Simulation summary

With r²SCAN+rVV10, we obtain for C$_{11}$H$_{21}$NO$_{7}$ (P2$_{1}$) an electron density-of-states effective mass of 9.9 m_0, an effective density of states for electrons at T = 300 K of 7.8e+20 cm⁻³, an energy separation between the two lowest conduction bands of 0.00 eV, a hole eff. mass of 20 m_0, a hole density-of-states effective mass of 12 m_0 and a valence band effective density of states N$_{v}$ at 300 K of 1.1e+21 cm⁻³.
Calculations on Tl2TcClF5 (I4mm) with r²SCAN yield an in-plane (ab) hole effective mass of 6.0 m_0.
Calculations on AuBa$_{3}$ (Pnma) with r²SCAN yield an average Bader charge of Ba of 0.62 e and an average Bader charge of Au of -1.87 e.
Calculations on ZnNiTi$_{2}$ (P4mm) with r²SCAN (remark: metallic, and in good metals electrons carry most of the heat) yield a Pugh ratio (K/G) of 2.58, a P-wave velocity V$_{P}$ of 5.78 km s⁻¹, a v$_{t}$ of 2.92 km s⁻¹, an average speed of sound of 3.27 km s⁻¹, a Θ$_{D}$ of 402 K and a κ$_{min}$ of 1.1 W m-1 K-1.